Computed values

Crystal & Symmetry & System & Theory & Remark & Result & measured \\
\hline
Ag2ZnSnS4 & I-42m & Se substituting for Ag, 1 in 10 & r²SCANh & doubtful: the cell isn't fully relaxed & calculated maximum gap around the Fermi energy 0.540 eV; calculated energy gap between occupied and unoccupied states 0.540 eV; total spin magnetic moment of the cell 1 μB; largest atomic spin magnetic moment 0.181 μB & - \\
NaBS$_2$ & No. 167 & Se$_\text{S}$ (2-fold site), 1 out of 24 & r²SCAN+D3(BJ) & - & calculated maximum gap around the Fermi energy 2.718 eV; calculated energy gap between occupied and unoccupied states 2.718 eV & - \\
SrRuP2O8 & C2/m & As substituting for P, 1 in 6 & r2SCAN & - & calculated maximum gap around the Fermi energy 0.944 eV; calculated energy gap between occupied and unoccupied states 0.412 eV & - \\
PtSSe & - & Te$_\text{Se}$ (site 3 of 4) in a sheet, 1 out of 12 & HSE06 & - & calculated maximum gap around the Fermi energy 2.036 eV; calculated energy gap between occupied and unoccupied states 2.036 eV & - \\
SnCa$_2$O$_4$ & No. 55 & - & B3LYP & - & calculated maximum gap around the Fermi energy 4.819 eV; calculated energy gap between occupied and unoccupied states 4.819 eV & band gap = 5.05 eV \\
Sn$_2$Hf$_3$S$_2$Se$_8$ & No. 164 & - & HSE06+D3(BJ) & - & calculated maximum gap around the Fermi energy 0.809 eV; calculated energy gap between occupied and unoccupied states 0.809 eV & - \\
BaLaNO & R3m & Sr substituting for La, 1 in 7 & HSE06 & - & calculated maximum gap around the Fermi energy 1.745 eV; calculated energy gap between occupied and unoccupied states 0.000 eV; largest atomic spin magnetic moment 0.120 μB & - \\
MnBiS2Br & C2/m & Cd substituting for Mn (next to 4 Br and 2 S), 1 in 6 & HSE06 & not the ground state & calculated maximum gap around the Fermi energy 2.174 eV; calculated energy gap between occupied and unoccupied states 2.174 eV; total spin magnetic moment of the cell 25 μB; largest atomic spin magnetic moment 4.632 μB & - \\